Crystal & System & Theory & Remark & Nuclear quadrupole coupling constant C_Q of ⁷¹Ga [MHz] & Asymmetry η_Q of the quadrupole coupling tensor \\
\hline
InGaZnO4 (amorphous) & Ga atom (bonded to 4 O; 3.37 Å from the defect) at an O vacancy holding two H (charge 0; as two H on metals; the missing O was bonded to 2 Ga and 1 Zn; nearest metals Ga at 1.7 Å, Ga at 1.9 Å, Zn at 2.0 Å, Zn at 3.8 Å and In at 3.9 Å) & r2SCAN & such values missed their lab check; a learned potential made the glass & -8.5 & 0.48 \\